[r2SCAN meta-GGA] trigonal AlAu6La2 (P-3m1, trigonal): formation energy per atom = -0.74 eV/atom
[r2SCAN meta-GGA] hexagonal Sn6Mn6Tm (P6/mmm, hexagonal) (remark: 4f levels left out): computed SOC-corrected band gap = 0.00 eV